First-principles data

1. Ta4N3 (space group I4/mmm): r2SCAN meta-GGA mean Bader charge of Ta 1.38 e, mean Bader charge of N -1.84 e